DFT results

Within DFT-LDA, a neutral Nb vacancy in Ti5NbAl2C4 in P3m1 (48-atom cell) is found to have a DOS near EF (about ±0.4 eV) of 0.374 states/eV per atom.
Within DFT (PBEsol), the (001) surface plane of cadmium orthosilicate in Fddd (d_slab = 14.8 Å) is found to have an electron affinity (EA) of 5.43 eV.
The (10-10) surface plane of MgSr5 in R32 (d_slab = 6.0 Å) was studied in PET-OMAD-S (machine-learned potential), where its surface energy γ equals 0.27 J/m^2.
Ti substituting for Ag in chalcopyrite AgInS2 in I-42d (1 in 8) was studied in r2SCAN meta-GGA, where its unit-cell edge length a equals 5.877 Å, its unit-cell edge length c equals 11.49 Å, its mean dopant-site bond length (CN = 4) equals 2.461 Å and its relative change in volume per atom equals 0.716 %.
Within SevenNet-0 (machine-learned potential), Al2InP2Sb in P3m1 (remark: without LO-TO splitting) is found to have a highest optical phonon frequency at Γ of 393 cm-1.
BiTl2Na2Cs2Sb in Pm was studied in r2SCAN meta-GGA (remark: doubtful: the result may have an error that comes from the set-up or the analysis), where its me* equals 0.31 m_e.
Al2Mn in Cmcm was studied in DFT (PBEsol) (remark: not the ground state), where its DOS near EF (about ±0.4 eV) equals 0.537 states/eV per atom, its spin polarisation in the vicinity of the Fermi level equals -30.87 % and its largest on-site spin moment equals 1.807 μB.
Within HSE12, the (11-20) surface plane of Bi2CaLi2Na2 in R-3m (d_slab = 9.9 Å) is found to have a computed band gap of 1.18 eV.
Within HSE06 hybrid DFT, the (100) surface plane of ZnNiPt2 in I4/mmm (d_slab = 9.7 Å) (remark: doubtful: it includes the strain energy of another functional's geometry) is found to have a surface energy γ of 1.85 J/m^2.
Within r2SCAN meta-GGA, Zn substituting for Ga in LaPt4CuGa2 in R-3m (1 in 8) is found to have a unit-cell edge length a of 4.254 Å, a unit-cell edge length c of 26.68 Å, a mean dopant-site bond length (CN = 10) of 2.744 Å and a relative change in volume per atom of -0.215 %.
Within HSE06 hybrid DFT, the (010) surface plane of ZnCd2SeTe2 in Cmc2_1 (d_slab = 7.6 Å) is found to have a computed band gap of 2.26 eV.
The (110) surface plane of ordered NbW0.8Mo0.2 in P4/mmm (d_slab = 9.1 Å) was studied in DFT (PBEsol) (remark: doubtful), where its DOS near EF (about ±0.2 eV) equals 0.812 states/eV per atom.